RPBE run on intergranular diffusion of S along the Σ5 (310)[001] symmetrical tilt boundary in fcc Ag (remark: the same calculation in r2SCAN missed its lab check) finished: migration barrier of the S_Ag–V_Ag complex in the [001] direction = 0.33 eV, migration barrier of the S_Ag–V_Ag complex in the [1-30] direction = 0.38 eV, migration activation energy E_m of interstitial(cy) S parallel to [001] = 0.23 eV